Computed values

SiC (4H polytype, (0001) surface, each top Si singly H-terminated), etch step (*C)3SiH + Br(g) → (*C)3Si• + HBr(g) (Br• taking H), cell area 0.98 nm² by r²SCAN+rVV10 (remark: on the hexagonally stacked one of this polytype's two terraces; without the halogen atom's spin-orbit coupling) => zero-point contribution to the adsorption energy of the reactant -0.07 eV, zero-point vibrational energy (ZPVE) correction to the reaction energy, with reactants and products at infinite separation -0.08 eV
interstitial H in amorphous InGaZnO4 of low density (5.24 g/cm³) by DFT (r2SCAN) (remark: a learned potential made the glass; not checked against measurements; the RPA puts such levels lower in energy) => σ[ε(+1/-1)] across samples (lowest-energy site for each q, only the hydride for q = -1) 0.11 eV